First-principles data

Task: estimate the PBEsol on HSE06 geometries result for Na incorporated on the Mg sublattice complexed with an O vacancy in MgO (No. 225) (charge 0, spin 1/2, about C4v symmetry, nucleus: Mg with 5 O at 2.03 to 2.09 Å, with the most spin).
Answer: e²qQ/h for ²⁵Mg 5.10 MHz and atomic spin population (Voronoi partitioning) 0.148 electrons

Task: estimate the DD-PBE0 on HSE06 geometries result for F on C's site next to Mg on Si's site in 4H-SiC (P63mc) (4H polytype, charge 0, spin 1/2, on the hexagonal site of C and the quasi-cubic site of Si, about C1 symmetry, nucleus: Mg with 1 F at 2.06 Å and 3 C at 2.06 to 2.07 Å, part of the defect, 3.26 Å from the atom with the most spin) (remark: this charge is never the stable one).
Answer: e²qQ/h for ²⁵Mg 21.8 MHz and atomic spin population (Voronoi partitioning) 0.029 electrons

Q: What does PBEsol on HSE06 geometries give for Li incorporated on the Al sublattice complexed with Mg incorporated on the Al sublattice in wurtzite AlN (No. 186) (charge -1, spin 1, about Cs symmetry, nucleus: Mg with 4 N at 2.01 to 2.05 Å, part of the defect, 2.02 Å from the atom with the most spin)?
A: The e²qQ/h for ²⁵Mg is 5.93 MHz and the atomic spin population (Voronoi partitioning) is 0.005 electrons.

Q: What does PBEsol on HSE06 geometries give for Ga incorporated on the Al sublattice complexed with Mg incorporated on the Al sublattice in theta-Al2O3 (charge +1, spin 1, on the Al site with 4 O at a mean 1.77 Å and the Al site with 6 O at a mean 1.93 Å, about C1 symmetry, nucleus: Mg with 6 O at 1.94 to 2.12 Å, part of the defect, 2.12 Å from the atom with the most spin)?
A: The e²qQ/h for ²⁵Mg is -6.96 MHz and the atomic spin population (Voronoi partitioning) is -0.005 electrons.

Q: What does r²SCAN on HSE06 geometries give for C incorporated on the N sublattice complexed with Mg incorporated on the B sublattice in c-BN (charge -1, spin 1/2, about C3v symmetry, nucleus: Mg with 3 N at 1.83 Å and 1 C at 1.88 Å, part of the defect, 1.88 Å from the atom with the most spin)?
A: The e²qQ/h for ²⁵Mg is 12.3 MHz and the atomic spin population (Voronoi partitioning) is 0.089 electrons.

Q: What does r²SCAN on HSE06 geometries give for B on Si's site next to Mg on Si's site in β-Si3N4 (P63/m) (charge 0, spin 1/2, about C1 symmetry, nucleus: Mg with 4 N at 1.90 to 2.06 Å, part of the defect, 2.06 Å from the atom with the most spin)?
A: The e²qQ/h for ²⁵Mg is 17.2 MHz and the atomic spin population (Voronoi partitioning) is 0.002 electrons.